Formula & System & Method & Remark & ΔE_B(Si 2p) referenced to the mean E_B inside the Si without the defect [eV] & Si 2p initial-state shift with respect to the average binding energy in the interior of the silicon without the defect [eV] & Final-state shift ΔE_FS(Si 2p) from the mean line inside defect-free Si [eV] \\
\hline
SiO2 on Si(001) (model 3) & Si atom (bonded to 1 N at 1.71 Å and 3 Si at 2.30 to 2.39 Å; bonded to the added N; 0.8 Å into the Si from the interface) at a Si dangling bond (backed by three Si, a centre of the Pb family) with added NH2 (charge 0; 0.1 Å into the amorphous SiO2 from the interface) in a stack & PBEsol ΔSCF on HSE06 geometries & atoms' shifts narrowly missed their lab check; one small model of the interface; the frozen core made Si's shifts 12% too large in test molecules & 0.21 & -0.18 & 0.39 \\